Calculated properties

Compound & Case & Method & Remark & Binding energy (positive if bound) relative to 2 separate atoms of interstitial H 5.1 Å into the amorphous SiO2 (Fermi level at mid-gap of monolayer MoS2) [eV] & Binding energy (positive if bound) relative to 2 separate atoms of interstitial H 5.1 Å into the amorphous SiO2 (Fermi level at the CBM of monolayer MoS2) [eV] \\
\hline
an O vacancy with added 2 H near the interface of amorphous SiO2 on monolayer MoS2 & 1.8 Å into the amorphous SiO2 from interface 1 & r2SCAN+rVV10 & one site in one model; not checked against measurements & 3.69 & 4.86 \\